We ran RPBE//rev-vdW-DF2 on the reaction Al(CH3CH(CH2)CH3)(EtCp)* → Al(EtCp)* + CH3CH(CH2)CH3* on Al-terminated RuAl(100) and found that its ETS − EIS, with the adsorbed reactant as initial state is 0.46 eV. We ran RPBE//rev-vdW-DF2 on the reaction Ti(CH3)Cp2* → TiCp2* + CH3* on N/Ti-terminated TiN(100) (remark: the barrier may be far too high, as the path may not begin at the reactant's lowest pose) and found that its ETS − EIS, with the adsorbed reactant as initial state is 1.09 eV. When CH₃OH* → CH₃* + OH* on the Rh(111) surface with 1.9 (Cp) nm⁻² preadsorbed (surface cell area 1.57 nm²) is calculated with rev-vdW-DF2 (remark: this method missed its lab check on clean surfaces' barriers; a lower path, on which other bonds change too, may exist), the ETS − EIS, with the adsorbed reactant as initial state is 1.98 eV, the reverse reaction barrier with respect to separately adsorbed products is 2.17 eV and the transition-state energy relative to the gas-phase reactant is 1.44 eV. When the reaction Al(CH3CH(CH2)CH3)(iPr-amd)* → Al(CH3CH(CH2)CH3)* + iPr-amd* on Al-terminated NiAl(100) (iPr-amd: N,N'-diisopropylacetamidinate) is calculated with optB88-vdW//rev-vdW-DF2 (remark: the same calculation in rev-vdW-DF2 missed its lab check; DFT didn't follow the whole path), the ETS − EIS, with the adsorbed reactant as initial state is 0.98 eV. When the reaction SiCl3I* → SiCl2I* + Cl* on Si-terminated Mo5Si3(110) is calculated with optB88-vdW//rev-vdW-DF2 (remark: the same calculation in rev-vdW-DF2 missed its lab check; DFT didn't follow the whole path), the ETS − EIS, with the adsorbed reactant as initial state is 0.16 eV and the transition-state energy relative to the gas-phase reactant is -0.54 eV. When the reaction Si2Cl6* → 2 SiCl3* on Si-terminated IrSi(011) (axes b < a < c) precovered with 7.6 Si per nm² (1.57 nm² cell) is calculated with r²SCAN+rVV10//rev-vdW-DF2 (remark: the same calculation in rev-vdW-DF2 missed its lab check on clean surfaces' barriers; only an estimate, as no saddle converged), the ETS − EIS, with the adsorbed reactant as initial state is 1.32 eV and the transition-state energy relative to the gas-phase reactant is 0.71 eV. When the surface reaction Ta(CH₃O)₅(NH₂)(a) → Ta(CH₃O)₅(NH)(a) + H(a) on the N termination of ε-TaN(101̄1) is calculated with RPBE//rev-vdW-DF2, the ETS − EIS, with the adsorbed reactant as initial state is 1.23 eV. We ran r²SCAN+rVV10//rev-vdW-DF2 on the elementary step Pt(C₂H₅)F₅* + * → Pt(C₂H₄)F₅* + H* on Pt(111) (remark: the same calculation in rev-vdW-DF2 missed its lab check; further bonds break past the saddle) and found that its ETS − EIS, with the adsorbed reactant as initial state is 0.90 eV. We ran rev-vdW-DF2 on CF(ads) → C(ads) + F(ads) on Ru(0001) covered with 3.9 O atoms nm⁻² (surface cell area 1.02 nm²) (remark: this method missed its lab check on clean surfaces' barriers) and found that its ETS − EIS, with the adsorbed reactant as initial state is 1.15 eV, its reverse reaction barrier with respect to separately adsorbed products is 1.26 eV and its ΔEa,app (covered − clean), with gas-phase reference states is 0.77 eV. When the reaction Co(Me-amd)2* → Co(CH3NC(CH3)NCH2)(Me-amd)* + H* on Co/Si-terminated CoSi2(110) (Me-amd: N,N'-dimethylacetamidinate) is calculated with rev-vdW-DF2 (remark: this method missed its lab check), the ETS − EIS, with the adsorbed reactant as initial state is 0.98 eV and the transition-state energy relative to the gas-phase reactant is -2.53 eV. We ran r²SCAN+rVV10//rev-vdW-DF2 on the reaction IrCp(CO)2* → IrCp(CO)* + CO* on Ir(211) precovered with 7.7 O per nm² (surface cell area 1.82 nm²) (remark: the same calculation in rev-vdW-DF2 missed its lab check on clean surfaces' barriers; an adsorbed state may be short-lived) and found that its ETS − EIS, with the adsorbed reactant as initial state is 0.02 eV. We ran optB88-vdW//rev-vdW-DF2 on the surface reaction TiF₄* → TiF₃* + F* on the silicon-terminated (111) face of C54-phase TiSi₂ at an initial N(CH₃)₂ coverage of 3.7 per nm² (surface cell area 1.36 nm²) (remark: the same calculation in rev-vdW-DF2 missed its lab check on clean surfaces' barriers; the saddle has no imaginary mode on a rigid slab; the surface itself rearranges; the layer rearranges into a higher form than its reference, and a lower one may exist) and found that its ETS − EIS, with the adsorbed reactant as initial state is 0.32 eV, its transition-state energy relative to the gas-phase reactant is -0.19 eV and its ΔEa,app (covered − clean), with gas-phase reference states is 0.00 eV.